Relaxed structures from a DFT study of the etch step O3(g) → O (on 1 S) + O2 (near the surface, with no covalent bond to it) (O3 breaking its O-O bond) on monolayer WS2

They can include metastable forms and reference structures, such as a clean host or a free molecule. Learned potentials proposed many of the starting structures, and made any amorphous part.

A slab (O3S32W16), relaxed in r2SCAN+rVV10 with the first atom held:
51
Lattice="12.6823 0 0 -6.3411 10.9832 0 0 0 20" pbc="T T F"
S 1.585 0.915 6
S 4.759 0.914 6.002
S 7.928 0.914 6.003
S 11.098 0.915 6.002
S 0.002 3.661 6.004
S 3.171 3.663 6.001
S 6.343 3.661 6.003
S 9.514 3.661 6.004
S -1.583 6.407 6.004
S 1.586 6.406 6.005
S 4.757 6.408 6.004
S 7.928 6.407 6.004
S -3.168 9.152 6.003
S 0.002 9.151 6.004
S 3.171 9.152 6.004
S 6.341 9.152 6.002
W 0 1.831 7.566
W 3.173 1.833 7.562
W 6.343 1.83 7.565
W 9.513 1.829 7.564
W -1.582 4.576 7.566
W 1.586 4.575 7.567
W 4.758 4.576 7.564
W 7.928 4.576 7.565
W -3.169 7.322 7.566
W 0.002 7.321 7.567
W 3.172 7.322 7.567
W 6.342 7.322 7.566
W -4.756 10.066 7.563
W -1.583 10.068 7.566
W 1.587 10.067 7.566
W 4.757 10.068 7.565
S 1.589 0.916 9.114
S 4.756 0.916 9.127
S 7.928 0.915 9.127
S 11.097 0.915 9.127
S 0.001 3.66 9.131
S 3.174 3.659 9.125
S 6.342 3.661 9.127
S 9.514 3.66 9.127
S -1.584 6.406 9.129
S 1.587 6.406 9.129
S 4.757 6.406 9.128
S 7.928 6.406 9.128
S -3.169 9.153 9.127
S 0.002 9.152 9.129
S 3.172 9.153 9.128
S 6.342 9.155 9.128
O 0.307 0.87 11.823
O 1.969 2.251 11.842
O 1.426 1.207 12.313

A slab (O3S32W16), relaxed in r2SCAN+rVV10 with the first atom held:
51
Lattice="12.6823 0 0 -6.3411 10.9832 0 0 0 20" pbc="T T F"
S 1.585 0.915 6
S 4.758 0.915 6.004
S 7.926 0.915 6.008
S 11.095 0.915 6.004
S 0 3.663 6.005
S 3.171 3.663 6.005
S 6.341 3.661 6.007
S 9.511 3.661 6.007
S -1.585 6.407 6.007
S 1.585 6.408 6.007
S 4.755 6.407 6.007
S 7.926 6.407 6.007
S -3.169 9.152 6.005
S 0.001 9.153 6.008
S 3.17 9.153 6.008
S 6.34 9.152 6.006
W -0.003 1.831 7.565
W 3.173 1.831 7.565
W 6.341 1.83 7.57
W 9.512 1.83 7.57
W -1.585 4.577 7.569
W 1.585 4.577 7.568
W 4.756 4.577 7.569
W 7.926 4.576 7.57
W -3.169 7.322 7.568
W 0 7.323 7.569
W 3.171 7.323 7.57
W 6.34 7.322 7.569
W -4.756 10.068 7.566
W -1.586 10.069 7.569
W 1.585 10.068 7.571
W 4.756 10.069 7.569
S 1.585 0.919 9.112
S 4.752 0.916 9.131
S 7.926 0.915 9.132
S 11.101 0.916 9.131
S 0 3.661 9.13
S 3.17 3.661 9.13
S 6.34 3.662 9.132
S 9.512 3.662 9.132
S -1.585 6.407 9.131
S 1.585 6.407 9.132
S 4.756 6.407 9.132
S 7.926 6.408 9.131
S -3.17 9.152 9.13
S -0.001 9.153 9.132
S 3.171 9.153 9.132
S 6.341 9.153 9.13
O 2.67 0.329 11.851
O 0.507 0.364 11.855
O -4.763 10.694 12.04

A slab (O3S32W16), relaxed in r2SCAN+rVV10 with the first atom held:
51
Lattice="12.6823 0 0 -6.3411 10.9832 0 0 0 20" pbc="T T F"
S 1.585 0.915 6
S 4.755 0.916 6.003
S 7.924 0.917 6.003
S 11.094 0.916 6.001
S -0.001 3.662 5.995
S 3.171 3.661 5.999
S 6.34 3.662 6.003
S 9.508 3.661 5.999
S -1.587 6.41 6
S 1.584 6.41 6
S 4.754 6.408 6.003
S 7.925 6.408 6.003
S -3.171 9.154 6.002
S -0.001 9.155 6.002
S 3.168 9.154 6.002
S 6.34 9.153 6.003
W -0.001 1.831 7.56
W 3.169 1.832 7.564
W 6.34 1.831 7.566
W 9.511 1.832 7.564
W -1.589 4.578 7.559
W 1.586 4.577 7.56
W 4.754 4.577 7.565
W 7.925 4.577 7.565
W -3.172 7.323 7.564
W -0.001 7.324 7.564
W 3.169 7.324 7.564
W 6.34 7.323 7.565
W -4.756 10.069 7.564
W -1.587 10.069 7.565
W 1.584 10.069 7.565
W 4.753 10.069 7.564
S 1.584 0.916 9.125
S 4.753 0.917 9.128
S 7.926 0.917 9.128
S 11.095 0.917 9.126
S -0.002 3.666 9.106
S 3.166 3.662 9.125
S 6.34 3.662 9.127
S 9.514 3.663 9.126
S -1.586 6.407 9.125
S 1.583 6.407 9.125
S 4.754 6.408 9.127
S 7.926 6.408 9.127
S -3.172 9.154 9.127
S -0.002 9.154 9.127
S 3.169 9.154 9.127
S 6.34 9.155 9.126
O 1.145 3.119 11.832
O -1.014 3.233 11.885
O 0.037 2.546 12.062
